According to r²SCAN+rVV10//rev-vdW-DF2, the reaction CH3CH2OH* → CH3CHOH* + H* on Ru(0001) precovered with 0.6 cymene per nm² (1.59 nm² cell, cymene: p-cymene) (remark: the same calculation in rev-vdW-DF2 missed its lab check on clean surfaces' barriers; the clean surface's cell may differ in width) has a change in apparent activation energy relative to the clean surface, both measured from the gas phase of 0.12 eV.
At the optB88-vdW//rev-vdW-DF2 level, the reaction Ir(MeCp)(cod)* → Ir(cyclo[CCH2CH2CHCHCH2CH2CH])(MeCp)* + H* on Ir(211) precovered with 7.7 CO per nm² (1.82 nm² cell, cod: 1,5-cyclooctadiene) (remark: the same calculation in rev-vdW-DF2 missed its lab check on clean surfaces' barriers; it binds differently on the clean surface) shows a change in apparent activation energy relative to the clean surface, both measured from the gas phase of 3.69 eV.